DFT results

Within DFT-r2SCAN, Mo2NbO8V [#10] is found to have an E_form of -2.37 eV atom⁻¹. BaSe2Te [P-421m] was studied in DFT-r2SCAN, where its directionally averaged hole effective mass (harmonic mean) equals 1.190 m₀. Within DFT-PBEsol, AsCoPd [#62] is found to have a 589 nm reflectivity of 52.37 %, an index of refraction at 589 nm of 3.416, an imaginary refractive index (589 nm) of 3.031, an index of refraction at 193 nm of 1.876 and an imaginary refractive index (193 nm) of 2.121. As3Be2GePSn [#1] (pressure: 1.5 GPa) was studied in GLLB-SC, where its directionally averaged hole effective mass (harmonic mean) equals 0.208 m₀. Hg3Se2Sn2Te3 [#12] was studied in DFT-r2SCAN, where its a-axis lattice constant equals 14.15 Å, its b lattice parameter equals 4.281 Å, its lattice constant c equals 10.42 Å, its density equals 8.255 g/cc, its ⟨dNN⟩ equals 2.941 Å and its ∠(a, c) of the conventional cell equals 118.4 degrees. Cu2GeO4 [#15] (biaxial ε∥ = -0.5%, (110) plane) was studied in DFT-PBEsol (remark: doubtful: it relaxed to a cell whose proportions differ from the given one's by over 8%), where its V/N equals 10.8 Å3/atom. Ti2CuAl2 [I4mm] (-2% biaxial strain in the (001) plane) was studied in DFT-r2SCAN, where its a-axis lattice constant equals 2.791 Å, its lattice constant c equals 18.93 Å, its density equals 4.805 g/cc, its ⟨dNN⟩ equals 2.669 Å, its shortest Al–X distance (X in the first shell) equals 2.528 Å and its longest Al bond length in the first coordination shell equals 2.842 Å. AlAu2Ca [#194] (in the CaCu2Al lattice) was studied in PBEsol+D3(BJ), where its DOS within ~0.2 eV of EF equals 0.403 states/eV per atom. Within TPSS, CdPb6SnTe8 [#10] (remark: doubtful: it includes the strain energy of another functional's geometry) is found to have an E_form of -0.38 eV atom⁻¹. cesium diuranate [#12] was studied in DFT (LDA), where its V/N equals 18.6 Å3/atom. BaNdO5V2 [#123] was studied in MACE-MPA-0 (machine-learned potential), where its bulk elastic modulus equals 121 GPa. neptunium monophosphide [#221] was studied in DFT-HSE06, where its net magnetization equals 1.98 μB/atom. NpRh2Ge2 [I4/mmm] was studied in DFT (LDA), where its net magnetization equals 0.80 μB/atom. Within SevenNet-l3i5 (machine-learned potential), CrPdAu6 [C2/m] is found to have a bulk elastic modulus of 139 GPa. Within DFT-r2SCAN, Bi2Rb2SSc2 [#139] (remark: doubtful: it includes the strain energy of another functional's geometry) is found to have an E_form of -1.16 eV atom⁻¹. C12H14Cl4N4O2Pt [#2] (pressure: 4.5 GPa) was studied in DFT (LDA) (remark: doubtful), where its directionally averaged hole effective mass (harmonic mean) equals 3.972 m₀. Cu2S2SnTe [#44] was studied in MGGAC, where its electron effective mass equals 0.14 m₀. Within AM05, K2Tl3 [#139] (remark: doubtful) is found to have a DOS within ~0.2 eV of EF of 0.312 states/eV per atom. Within DFT-HSE06, Au2Cr [#139] (+2.4% uniaxial deformation along [001]) is found to have a computed band gap Eg of 0.00 eV. C4Nb2WZr [#160] was studied in DFT-PBEsol, where its DOS within ~0.2 eV of EF equals 0.318 states/eV per atom, its Hill-averaged shear modulus GH equals 211.9 GPa, its Young's modulus (Voigt–Reuss–Hill average) equals 519.3 GPa, its elastic constant C11 equals 583.7 GPa, its elastic constant C12 equals 160.7 GPa and its elastic constant C13 equals 200.0 GPa. Within DFT-r2SCAN, Cr2N4TiV [#47] is found to have an E_form of -1.17 eV atom⁻¹. Within DFT-PBEsol, Zr6RuGa2 [P-62m] (remark: without LO-TO splitting) is found to have a highest phonon wavenumber at q = 0 (without LO–TO splitting) of 215 1/cm. Cu3Au-type Pt3Ti (-1% uniaxial deformation along [110]) was studied in DFT-PBEsol, where its 589 nm reflectivity equals 58.75 %, its index of refraction at 589 nm equals 5.009, its imaginary refractive index (589 nm) equals 3.530, its index of refraction at 193 nm equals 1.245 and its imaginary refractive index (193 nm) equals 1.767. ordered Mg0.5Zn0.5Se [#26] was studied in PET-MAD-S 1.6 (machine-learned potential), where its V/N equals 24.5 Å3/atom. Within DFT-PBEsol, IrCo6Pt [P-6m2] is found to have an a-axis lattice constant of 5.104 Å, a lattice constant c of 4.075 Å, a density of 13.38 g/cc and a ⟨dNN⟩ of 2.478 Å. Within WC, zincblende Si0.5Ge0.5 (+2% uniaxial deformation along [001]) is found to have an electron effective mass of 0.27 m₀. Within DFT-r2SCAN, LuTaN2O [P21/c] (on the lattice of LaTaN2O) is found to have a directionally averaged hole effective mass (harmonic mean) of 1.182 m₀. As4BaCaMg4 [#65] was studied in PBEsol+D3, where its E_form equals -0.85 eV atom⁻¹. Cr4Cu3O12Y [#204] was studied in DFT-PBEsol, where its elastic constant C44 equals 109.1 GPa, its maximum spin magnetic moment on a single atom equals 1.733 Bohr magnetons, its Poisson's ratio (Hill) equals 0.295, its aggregate compressional wave velocity VP equals 8.055 km/s, its speed of sound (shear waves, polycrystal) equals 4.340 km/s and its Debye temperature ΘD from the average sound velocity equals 685.4 K. AuCMnSc2 [#123] was studied in SOGGA (remark: not the ground state; doubtful), where its net magnetization equals 0.25 μB/atom. Within PET-OMAD-S (machine-learned potential), Au2CuIn [#225] is found to have a ΔE relative to Pmmn of 31.50 meV atom⁻¹. Within DFT-PBEsol, Co4Pt2TaTi [#25] is found to have a V/N of 12.7 Å3/atom.